Simulation summary

| compound | theory | remark | result |
|---|---|---|---|
| amorphous As21Ge21S58 | r2SCAN+rVV10 | a learned potential made the glass | density 3.06 g/cm³ |
| amorphous Si70Sc24Ti6 oxynitride with 37% N | a learned potential | - | density 2.931 g/cm³; number density 79.341 atoms/nm³; mean coordination of the cations 4.439 |